First-principles data

Ni2Al5 (space group I4/mmm), -1.2% uniaxial strain along [110] by GGA-PBEsol -> calculated energy band gap 0.00 eV
SiC (space group P-6m2), +2% uniaxial strain along [1-100] by LAK -> calculated energy band gap 2.17 eV [experiment: unstrained SiC (α (hexagonal), P63mc): band gap = 2.9 eV]